Calculated properties

We ran TM on a (010) slab of AlHf₂Nb (space group No. 63) (14.8 Å thin film) and found that its calculated VBM–CBM gap is 0.00 eV. When TaIrRh (space group P63/mmc) is calculated with PET-OMAD-S (machine-learned potential), the volume is 14.9 A^3/atom. When ordered Ba₀.₅Sr₀.₅NiO₃ (space group No. 187) is calculated with DFT (PBEsol) (remark: doubtful), the average high-frequency dielectric constant is 6.593 and the direction-averaged n(0) is 2.568. When a (100) slab of AlNiRhY₂ (space group No. 44) (4.1 Å thin film) is calculated with DFT (r2SCAN), the work function Φ is 3.25 eV. We ran DFT (PBEsol) on a (001) slab of AsPRh (space group No. 14) (11.0 Å thin film) and found that its work function Φ is 4.90 eV. We ran PET-OMat-S (machine-learned potential) on substitutional Ga on the Au site (Ga_Au) in AlAuY (space group No. 62) (1 out of 8) and found that its energy of substitution is 0.68 eV. We ran rev-vdW-DF2 on substitutional Zn on the Al site (Zn_Al) in ordered In₀.₃₇₅Ga₀.₃₇₅Al₀.₂₅P (space group No. 16) (1 out of 4) (remark: doubtful: it includes the strain energy of another functional's geometry) and found that its energy of substitution is 1.39 eV. In the lab, undoped KIO3 (P1) shows an optical gap of 4.02 eV (single crystal, 298 K, optical absorption edge). We ran DD-RSH-CAM on Rb substituting for K in KIO3 (space group R3c) (1 in 6) and found that its calculated largest gap near E_F is 5.598 eV and its calculated energy of the lowest unoccupied state relative to the highest occupied state is 5.598 eV. We ran DFT (r2SCAN) on a (11-20) slab of ordered In₀.₇₅Al₀.₂₅As₀.₅Sb₀.₅ (space group No. 156) (4.4 Å thin film) and found that its electron affinity χ is 3.60 eV. When a (110) slab of L10 PtV (5.7 Å thin film) is calculated with DFT (r2SCAN), the work function Φ is 4.77 eV. We ran DFT-LDA on a neutral Al vacancy (V_Al) (next to 1 P and 3 Sb) in ordered Ga₀.₅Al₀.₅P₀.₅Sb₀.₅ (space group No. 156) (48-atom host supercell) and found that its calculated energy of the lowest unoccupied state relative to the highest occupied state is 0.000 eV. We ran hybrid DFT (HSE06) on Ga substituting for Ge in SrMg6Ge2 (space group P4/mmm) (1 in 8) and found that its mean density of states in a window of roughly ±0.4 eV centred on E_F is 0.284 states/eV per atom.